Computed values

Q: What does optB88-vdW//rev-vdW-DF2 give for the surface reaction Mo(NH)(OH)Cl₂(ads) → Mo(OH)Cl₂(ads) + NH(ads) on Mo/N-terminated β-Mo₂N(001) (remark: the same calculation in rev-vdW-DF2 missed its lab check; the program warned about an electronic state)?
A: The activation barrier from the adsorbed reactant is 1.33 eV.

Q: What does optB88-vdW//rev-vdW-DF2 give for the reaction Al(N(CH3)2)(MeCp)* → Al(N(CH3)2)* + (MeCp)* on Al/Sc-terminated Al3Sc(111) (remark: the same calculation in rev-vdW-DF2 missed its lab check; the surface itself rearranges)?
A: The activation barrier from the adsorbed reactant is 0.30 eV.